Calculated properties

Cs2NaFeBr6 (space group I4/mmm), neutral Br vacancy, 30-atom cell
functional: DFT (PBEsol)
remark: not the ground state
total spin magnetic moment of the cell: 14 μ_B
largest atomic spin magnetic moment: 3.755 μ_B

KSnH (100) surface (space group Ama2), thickness t = 14.0 Å
functional: SCAN
ionization potential (IP): 2.91 eV

RbBS2, film with its surfaces parallel to the (11-20) planes, roughly 8 Å in thickness, outermost Rb sites occupied by Cs
functional: HSE06 hybrid DFT
calculated VBM–CBM gap: 3.66 eV

K3ScH5F (space group P1)
functional: PET-MAD-S 1.6 (machine-learned potential)
formation energy from the elements: -0.89 eV/atom

MgB (11-20) surface (space group R-3m), thickness t = 7.8 Å
functional: r2SCAN meta-GGA
DOS near E_F (about ±0.2 eV): 0.274 states/eV per atom

GaSnTe (space group R-3m)
functional: DFT-LDA
DOS near E_F (about ±0.2 eV): 0.126 states/eV per atom
G_VRH: 15.41 GPa
VRH Young's modulus: 39.95 GPa
C11: 59.55 GPa
C12: 24.95 GPa
C13: 19.47 GPa

orthorhombic perovskite BaHfS3 (001) surface, thickness t = 10.4 Å
functional: SG4
remark: doubtful: it includes the strain energy of another functional's geometry
specific surface energy: 0.64 J m-2

InSbSe3, nanosheet
functional: DFT-LDA
remark: doubtful
CBM depth below vacuum: 4.80 eV

Sc2SbTe (space group R3m), (11-20) surface, 4.0 Å film
functional: rev-vdW-DF2
DOS near E_F (about ±0.2 eV): 1.002 states/eV per atom

In3Al3P5Sb (space group Cm), neutral Sb-on-In antisite (site 1 of 3), 36-atom cell
functional: DFT (PBEsol)
calculated widest DOS gap near the Fermi level E_F: 0.574 eV
calculated E_LUMO − E_HOMO: 0.574 eV

Ta3WS6Se2 (space group Imm2), P substituting for Se, 1 in 4
functional: DFT-LDA
DOS near E_F (about ±0.4 eV): 0.517 states/eV per atom

AuCoO2 (11-20) surface (space group R-3m), thickness t = 7.2 Å
functional: r2SCAN+rVV10
vacuum work function: 4.97 eV